DFT results

Be<sub>2</sub>Cd<sub>5</sub>O<sub>7</sub> in Cc
functional: G0W0 from r2SCAN (with r2SCAN's spin-orbit coupling added)
calculated minimum direct band gap (G0W0+SOC): 2.33 eV
calculated G0W0+SOC direct–fundamental gap difference: 0.00 eV

ordered Sr<sub>0.75</sub>Ca<sub>0.25</sub>Se in Cmmm
functional: HSE06
calculated minimum direct band gap: 3.02 eV
calculated electronic band gap E<sub>g</sub> with SOC included: 2.88 eV

ZrSc<sub>2</sub>PbS<sub>6</sub> in C2/m
functional: DD-r2SCANH with spin-orbit coupling
excess of the smallest direct bandgap over the fundamental bandgap at the DD-r2SCANH level: 0.27 eV

Ga<sub>2</sub>Ba<sub>5</sub> in Ibam
functional: r2SCAN+rVV10
formation energy: -0.28 eV/atom

IrReSi<sub>2</sub>(10-2) surface in P2<sub>1</sub>
functional: r²SCAN
work function: 4.96 eV

Zn<sub>2</sub>Y<sub>3</sub>SrSi<sub>2</sub>Sb<sub>2</sub>(0001) surface in R-3m
functional: r²SCAN
work function: 2.46 eV

Ni2RuRe3O11F in Pmma
functional: r²SCAN
formation energy: -1.56 eV/atom

Sr3Th6Sn2Bi3Sb4 in P31m
functional: r2SCAN+rVV10
atomic volume: 34.5 Å³ per atom

Pd2AlSi in P21
functional: r²SCAN
density: 7.90 g/cm^3
decomposition energy (negative if stable): 57 meV atom⁻¹
E<sub>coh</sub> per atom: 4.78 eV/atom
DOS at the Fermi level: 0.33 per eV per atom

Pt<sub>4</sub>Ni<sub>7</sub> in P-1, neutral vacant Ni site (Va<sub>Ni</sub>), Ni-rich
functional: r²SCAN
defect formation energy: 1.20 eV

Ga<sub>2</sub>CaO<sub>4</sub> in P2<sub>1</sub>/c
functional: r²SCAN
density: 4.37 g/cm^3
decomposition energy (negative if stable): 1 meV atom⁻¹
E<sub>coh</sub> per atom: 5.19 eV/atom

Os<sub>5</sub>Ti<sub>3</sub>Ge<sub>2</sub> in P4/mbm
functional: r²SCAN
density: 13.55 g/cm^3
decomposition energy (negative if stable): 353 meV atom⁻¹
E<sub>coh</sub> per atom: 6.41 eV/atom
DOS at the Fermi level: 0.22 per eV per atom

Cm3NbO7 in C2221
functional: r2SCAN, for its lowest face
E<sub>surf</sub>: 0.89 J/m²
surface IP: 5.09 eV

Ni2In2O7 in Imma
functional: r²SCAN
formation energy: -1.29 eV/atom

BaPdS2 in I41/amd
functional: r2SCAN+rVV10
formation energy: -1.37 eV/atom

CuLu<sub>2</sub>KSe<sub>4</sub> in Cmcm
functional: r2SCAN+rVV10
density: 6.59 g/cm^3
decomposition energy (negative if stable): -6 meV atom⁻¹
E<sub>coh</sub> per atom: 4.80 eV/atom

antiperovskite InNi<sub>3</sub>N
functional: r2SCAN+rVV10
shear modulus: 75 GPa
Young's modulus E: 201 GPa

KMg2BiTe in Pnma
functional: HSE06+D3
calculated electronic band gap E<sub>g</sub> with SOC included: 1.21 eV
decomposition energy (negative if stable): 23 meV atom⁻¹

TiTc in Pm-3m
functional: PBEsol
bulk modulus B<sub>0</sub>: 222 GPa

MnKTe<sub>2</sub>(110) surface in I-4m2
functional: r²SCAN
work function: 4.52 eV

CuPO3 in I-4
functional: HSE06
formation energy: -1.71 eV/atom

Au<sub>2</sub>Zr<sub>4</sub>C<sub>3</sub>(0001) surface in P-3m1
functional: r²SCAN
work function: 3.52 eV

CoTc<sub>3</sub>Th<sub>2</sub>Si<sub>4</sub>(001) surface in Ibam, no spin
functional: r²SCAN
work function: 2.89 eV

Nb<sub>3</sub>Ru<sub>7</sub>O<sub>20</sub> in P2/c
functional: r²SCAN
density: 6.70 g/cm^3
decomposition energy (negative if stable): 49 meV atom⁻¹
E<sub>coh</sub> per atom: 5.71 eV/atom
DOS at the Fermi level: 0.24 per eV per atom